When ScHf5C6 [C2/m] is calculated with EV93, the density of states within about 0.4 eV of the Fermi level is 0.234 states/eV per atom.
We ran GGA-PBEsol on a neutral interstitial H atom in Pd5CuAl6 [P2/m] (24-atom supercell) and found that its density of states within about 0.4 eV of the Fermi level is 0.253 states/eV per atom.